DFT results

At the transition-state theory on optB88-vdW//r²SCAN+rVV10 level, (dimethylamino)dimethyl(3,3,3-trifluoropropyl)silane adsorbed on amorphous HfO₂ with 6.7 OH/nm² (1.19 nm² of surface per supercell) (remark: not checked against measurements; one patch of a glass that a learned potential made) shows an Arrhenius activation energy of molecular desorption at 250 °C of 1.30 eV, a log10 of the molecular desorption rate constant in s⁻¹ at 150 °C of 4.7, a log10 of the molecular desorption rate constant in s⁻¹ at 250 °C of 7.6, a log10 of the molecular desorption rate constant in s⁻¹ at 350 °C of 9.6 and a log10 of the molecular desorption rate constant in s⁻¹ at 450 °C of 11.1.